When Ge1 Hf1 O8 Si1 Sn1 (Imm2, #44) is calculated with DFT-PBEsol, the formation energy from the elements is -2.3 eV/atom.
We ran MACE-MPA-0 (machine-learned potential) on Ag2 Cu1 Ni3 Sn2 (Pmm2, #25) (remark: doubtful: it relaxed to a cell whose proportions differ from the given one's by over 8%) and found that its formation energy from the elements is 0.0 eV/atom.
We ran PET-OMat-S (machine-learned potential) on Sc1 Te2 Tl1 (R-3m, #166) and found that its formation energy from the elements is -0.9 eV/atom.
We ran PET-OMat-S (machine-learned potential) on C1 N2 Nb1 Ta2 (Imm2, #44) and found that its formation energy from the elements is -0.9 eV/atom.
When Hf1 O6 Sr2 Ti1 (I4/m, #87) is calculated with DFT-r2SCAN, the formation energy from the elements is -3.5 eV/atom.
We ran DFT-r2SCAN on Nb2 Ru4 Ta1 Ti1 (Amm2, #38) (remark: doubtful: it includes the strain energy of another functional's geometry) and found that its formation energy from the elements is -0.4 eV/atom.
When As5 Sc1 V3 (P-62m, #189) is calculated with DFT-PBEsol, the formation energy from the elements is 0.0 eV/atom.
We ran SCAN on ordered Ta0.5Nb0.5Co3 (P-6m2, #187) and found that its formation energy from the elements is -0.1 eV/atom.
We ran PBE+rVV10L on Co1 Ni1 Ru1 Ti1 (F-43m, #216) and found that its formation energy from the elements is -0.2 eV/atom.
We ran DFT-PBEsol on Hf2 V1 (P-6m2, #187) and found that its formation energy from the elements is 0.2 eV/atom.
When Ge2 Pb1 Si1 (P-4m2, #115) is calculated with PET-OMat-S (machine-learned potential), the formation energy from the elements is 0.2 eV/atom.
We ran DFT-PBEsol on Hf5Al2C3 (R-3m) (remark: doubtful: it includes the strain energy of another functional's geometry) and found that its formation energy from the elements is -0.8 eV/atom.
We ran DFT-PBE on NbWC2 (P-6m2) and found that its formation energy from the elements is -0.2 eV/atom.
We ran DFT-PBEsol on Co2 Ni1 Ru1 Si8 (Cm, #8) and found that its formation energy from the elements is -0.5 eV/atom.
When Al1 Co1 Cu1 (F-43m, #216) is calculated with DFT-PBEsol, the formation energy from the elements is 0.3 eV/atom.
When Br2 Lu1 O2 Sc1 (P4mm, #99) is calculated with PBE+D3(BJ), the formation energy from the elements is -3.0 eV/atom.